Calculated properties

tetragonal nickel magnesium arsenide (Ni₅MgAs) (space group P4/mmm) / rMS-RPBEl / atomic volume: 12.4 Å³/atom